B17Si11.3Y9.4O62.3 glass; r2SCAN+rVV10 (remark: a learned potential made the glass); mass density (ρ): 3.017 g/cm3; Young's modulus of elasticity: 64.7 GPa; average cation coordination number: 4.26; mean bond distance: 1.823 Å; formation energy: -3.01 eV per atom
non-crystalline iron-cobalt-boron (85 at.% Fe, 5 at.% Co and 10 at.% B); r²SCAN (remark: a learned potential made the glass); mass density (ρ): 7.560 g/cm3; mean coordination: 12.4; mean bond distance: 2.526 Å; formation energy: 0.0833 eV per atom
Hf26Si10.9Al1.9O30.6N30.6 glass; r2SCAN+rVV10 (remark: a learned potential made the glass); mass density (ρ): 7.843 g/cm3; Young's modulus of elasticity: 160 GPa; average cation coordination number: 5.27; mean bond distance: 2.034 Å; formation energy: -2.45 eV per atom
Si28.2Y12.1O30.5N29.3 glass; r2SCAN+rVV10 (remark: a learned potential made the glass); mass density (ρ): 3.606 g/cm3; Young's modulus of elasticity: 135 GPa; average cation coordination number: 4.67; mean bond distance: 1.962 Å; formation energy: -2.27 eV per atom